gas-phase conversion of AlH(CH3)2 to Al(CH3)2Br via protonolysis by HBr with release of H2 by CCSD(T)//ωB97X-D3(BJ) → reaction enthalpy ΔHr (298 K) -160.3 kJ/mol
α-AlF3(01-12) at its fivefold site, reaction Al(CH3COO)2* + F* + CH3COOH(g) → Al(CH3COO)3* + HF(g) at a top Al atom (originally bonded to 5 F), 1.92 nm² cell by HSE06-D3(BJ)//r2SCAN+rVV10 (remark: not checked against measurements; a state may be metastable) → reaction energy for uptake of the ligand 0.72 eV
amorphous form of In2O3, O atom (of a hydroxyl; neighbours In at 2.10 Å (which has 6 O), In at 2.27 Å (6 O), In at 2.48 Å (7 O); H at 0.973 Å; 0.97 Å from the defect) at interstitial H (charge +1; as a hydroxyl; nearest metals In at 2.4 Å, In at 2.4 Å, In at 2.5 Å, In at 2.7 Å and In at 3.5 Å) by HSE06 on r2SCAN geometries (remark: such values missed their lab check; a learned potential made the glass; the structure isn't a minimum in HSE06) → nuclear quadrupole coupling constant C_Q of ¹⁷O -5.65 MHz, electric-field-gradient (EFG) asymmetry η 0.68
hydroxylated MgO(111), with 13.1 bridging OH per nm², band of the Mo-O stretch of O bonded to three Mg and Mo (mixed with the symmetric Mg-O stretch of O bonded to three Mg and Mo; skeletal bend at Mg bonded to six O; one mode per cell) at the reacting site after the step O-H* + MoO2Cl2 → O-MoO2Cl* + HCl, 0.9 nm² cell by rev-vdW-DF2 (remark: such values missed their lab check in r2SCAN+rVV10; the product may have lower forms) → wave number (harmonic) 743 cm-1
low-density amorphous InGaZnO4 (5.24 g/cm³), O atom (bonded to 3 In and 1 Zn; 2.78 Å from the defect) at interstitial H (charge +1; as a hydroxyl; nearest metals Ga at 2.4 Å, Ga at 2.6 Å, In at 2.8 Å, In at 3.1 Å and Zn at 3.3 Å) by r2SCAN (remark: not checked against measurements; a learned potential made the glass; includes a lasting rearrangement of the glass; without the cell's charged background, about 0.2 eV higher per unit of positive charge; with the core hole its sign may differ) → ΔEB(O 1s, initial state) with respect to the pristine-film O average 0.04 eV, initial-state contribution to the O 1s binding energy shift, referenced to the same atom with no defect present 0.06 eV
4H-carborundum, K-for-C substitution, 4H phase, 1×10²⁰ defects/cm³ on C h sites, +1 charge state, spin moment 2 μB each, excluding scattering by free carriers, isotropic average by r2SCAN + T-matrix and Boltzmann transport (remark: this method missed its lab check on dopants that give free carriers; the defect's scattering is probably a little low; leaves out scattering by the defect's spin or reorientation) → lattice contribution to the thermal conductivity at 200 K 284 W/m·K, lattice contribution to the thermal conductivity at 400 K 128 W/m·K, lattice contribution to the thermal conductivity at 600 K 88.1 W/m·K
alpha-aluminum(III) oxide (space group #167), vacancy-Hf pair (V_Al–Hf_Al), charge +2, spin 2, about C1 symmetry, nucleus: Hf with 6 O at 1.93 to 2.22 Å, part of the defect, 4.4 Å from the atom with the most spin by DD-PBE0 on HSE06 geometries (remark: the ground state is unsure; the isotropic part lacks core polarization) → isotropic hyperfine coupling constant of ¹⁷⁷Hf -0.72 MHz, ¹⁷⁷Hf anisotropic hyperfine parameter b (A∥ = a + 2b) 0.06 MHz
amorphous In-Zn mixed oxide with a molar In-to-Zn ratio of 5:1, O atom (bonded to 4 In; 3.23 Å from the defect) at an O vacancy (charge +2; the missing O was bonded to 2 In and 1 Zn; nearest metals Zn at 2.3 Å, In at 2.3 Å, In at 2.5 Å, Zn at 3.0 Å and Zn at 3.1 Å) by r2SCAN (remark: such values missed their lab check; a learned potential made the glass) → nuclear quadrupole coupling constant C_Q of ¹⁷O -2.42 MHz, electric-field-gradient (EFG) asymmetry η 0.77